crystal; symmetry; case; functional; distance from P to its farthest first-shell neighbor [Å]; out-of-plane strain ε_⊥ for the (001) orientation [%]
AgMgP; Pnma, no. 62; +1.5% biaxial strain in the (001) plane; DFT-PBE; 3.036; -1.531